HSE06 run on Ti_Te in free-standing monolayer 2H-MoTe2 (remark: such sites, shapes and spins missed their lab check) finished: dNN(Ti–Mo), q = +1 = 2.57 Å, Bader charge on Ti (q = +1) = 1.09 e, net magnetic moment from spin at q = 0 = 0.0 μB, dNN(Ti–Mo), q = 0 = 2.58 Å, Bader charge on Ti (q = 0) = 1.08 e, net magnetic moment from spin at q = -1 = 1 μB